Simulation summary

Calculations on substitutional Pt paired with substitutional S (Pt_Si–S_Si) in diamond cubic Si (charge 0, spin 1, about C3v symmetry, nucleus: Si with 4 Si at 2.36 Å, 7.7 Å from the atom with the most spin, mean of 6 alike) with DD-PBE0 on HSE06 geometries (remark: the ground state is unsure; sensitive to the k-mesh) yield a Voronoi spin population of the atom of 0.014 electrons.

Calculations on Bi on Hf's site in HfSiO4 (space group I41/amd) (charge 0, spin 1/2, about D2d symmetry, nucleus: Hf with 8 O at 2.10 to 2.29 Å, 3.65 Å from the atom with the most spin, mean of 4 alike) with DD-PBE0 on HSE06 geometries yield a Voronoi spin population of the atom of -0.003 electrons.

Calculations on substitutional Au (Au_C) in C (space group Fd-3m, cubic) (charge -2, spin 1/2, about Cs symmetry, nucleus: C with 3 C at 1.47 to 1.50 Å and 1 Au at 1.91 Å, 3.07 Å from the atom with the most spin, mean of 2 alike) with r2SCAN on HSE06 geometries yield a Voronoi spin population of the atom of 0.054 electrons.

Calculations on N at the O position paired with Zn at the Sn position (N_O–Zn_Sn) in tetragonal rutile SnO2 (charge +2, spin 1/2, about C1 symmetry, nucleus: Sn with 6 O at 2.03 to 2.21 Å, 3.06 Å from the atom with the most spin) with r2SCAN on HSE06 geometries yield a Voronoi spin population of the atom of 0.010 electrons.

Calculations on Ti on Hf's site next to Y on Hf's site in HfZrO4 (space group Pc) (polar orthorhombic phase, Hf and Zr in alternate (001) planes, charge 0, spin 1/2, about C1 symmetry, nucleus: Zr with 7 O at 2.03 to 2.25 Å, 3.18 Å from the atom with the most spin) with HSE06 (remark: a lower, rearranged state exists) yield a Voronoi spin population of the atom of -0.005 electrons, a net s-electron spin within the atom's projector augmented-wave sphere of -0.001 electrons and a d-projected spin magnetization within the atom's PAW sphere of -0.003 electrons.

With r2SCAN on HSE06 geometries, we obtain for Ge on Al's site next to Si on Al's site in alpha-Al2O3 (space group R-3c) (charge +1, spin 1/2, about C1 symmetry, nucleus: Si with 6 O at 1.73 to 1.88 Å, part of the defect, 3.69 Å from the atom with the most spin) (remark: this charge is never the stable one) a Voronoi spin population of the atom of 0.004 electrons.

Calculations on Re at the Si position (Re_Si) in 4H-SiC (4H polytype, charge +1, spin 1, on the quasi-cubic site of Si, about C3v symmetry, nucleus: C with 4 Si at 1.88 Å, 4.82 Å from the atom with the most spin, mean of 3 alike) with r2SCAN on HSE06 geometries yield a Voronoi spin population of the atom of 0.006 electrons.

Calculations on Co at the La position (Co_La) in hexagonal La2O3 (space group P-3m1, trigonal) (charge 0, spin 2, about Cs symmetry, nucleus: La with 7 O at 2.37 to 2.83 Å, 3.95 Å from the atom with the most spin, mean of 2 alike) with DD-PBE0 on HSE06 geometries yield a Voronoi spin population of the atom of 0.004 electrons.